PBE gives Hf2ZrGeO8 in Pmm2 an effective mass of electrons of 0.35 m₀.
LDA gives rhombohedral Sb₂Se₂Te in R-3m (+3% (0001) biaxial strain) (remark: without LO-TO splitting) a top zone-centre optical mode of 184 cm^-1.
HSE06@PBE gives orthorhombic YTlBr₄ in Cmmm a computed band gap of 3.93 eV.
PBE predicts that cubic AuAgMg₂ in Fm-3m has an average DOS within approximately ±0.2 eV of the Fermi level of 0.279 states/eV per atom, a Fermi-surface average of v_F of 12.47 10⁵ m/s, an isotropically averaged Drude plasma energy of 8.073 eV and a bulk resistivity × MFP, directional mean of 9.776 10⁻¹⁶ Ω m².